First-principles data

| Formula | Symmetry | Case | Functional | Remark | Result |
|---|---|---|---|---|---|
| KCdI3 | Pm-3m | - | DFT-LDA | - | density of states within about 0.2 eV of the Fermi level 0.406 states/eV per atom |
| Sn2SbVO6 | Pmm2 | - | GGA-PBEsol | - | density of states within about 0.2 eV of the Fermi level 0.239 states/eV per atom; spin polarisation near the Fermi level 56.91 %; largest spin moment on one atom 0.718 μB |
| Ag2CoSb | Fm-3m | - | GGA-PBE | not the ground state | density of states within about 0.2 eV of the Fermi level 1.495 states/eV per atom; mean Fermi velocity 1.679 10⁵ m/s; spin polarisation near the Fermi level -81.55 %; largest spin moment on one atom 1.431 μB |
| BiI | Pm-3m | - | SCAN | doubtful | density of states within about 0.2 eV of the Fermi level 0.788 states/eV per atom |
| cubic Laves phase LaAl2 | - | at 1.5 GPa | GGA-PBEsol | - | density of states within about 0.2 eV of the Fermi level 0.616 states/eV per atom |
| Ti6BSi2 | P-62m | - | revPBE | - | density of states within about 0.2 eV of the Fermi level 0.656 states/eV per atom |
| La2WS6 | R-3 | at 3 GPa | GGA-PBE | doubtful | density of states within about 0.2 eV of the Fermi level 0.193 states/eV per atom |
| MnFePd3Ni3 | P2/m | - | DFT-LDA | - | density of states within about 0.2 eV of the Fermi level 0.763 states/eV per atom; spin polarisation near the Fermi level -33.68 %; largest spin moment on one atom 3.426 μB |
| hexagonal close-packed Ir | - | at 15 GPa | WC | - | density of states within about 0.2 eV of the Fermi level 1.103 states/eV per atom |
| MoIr | P-6m2 | - | rSCAN | - | density of states within about 0.2 eV of the Fermi level 0.756 states/eV per atom; mean Fermi velocity 5.969 10⁵ m/s; energy relative to the P-3m1 structure -320.2 meV/atom |
| Hg2PbP2 | P-4m2 | at 6 GPa | PBE+D3(BJ) | - | density of states within about 0.2 eV of the Fermi level 0.443 states/eV per atom |
| TaSiC2 | Pmm2 | - | rev-vdW-DF2 | - | density of states within about 0.2 eV of the Fermi level 0.361 states/eV per atom |
| Mg3O2Se | P-3m1 | on the lattice of Mg3O2S | revTPSS | - | density of states within about 0.2 eV of the Fermi level 0.061 states/eV per atom |
| Ni3Al2 | P4/mmm | +2.25% biaxial strain in the (001) plane | GGA-PBEsol | - | density of states within about 0.2 eV of the Fermi level 0.724 states/eV per atom; spin polarisation near the Fermi level -7.08 %; energy relative to the unstrained cell 6.920 meV/atom; mean in-plane stress, positive in tension 4.216 GPa |
| Pt3Zn2Al | P4/mmm | - | r2SCAN meta-GGA | doubtful: the k-mesh, or the interpolation on it, may be too coarse | density of states within about 0.2 eV of the Fermi level 0.218 states/eV per atom |
| Pb5C4Ge | R3m | at 1 GPa | GGA-PBEsol | - | density of states within about 0.2 eV of the Fermi level 0.192 states/eV per atom |